First-principles data

ordered Rb0.75K0.25I (Cmmm)
functional: SCAN+rVV10
mean atomic volume: 47.4 Å³ per atom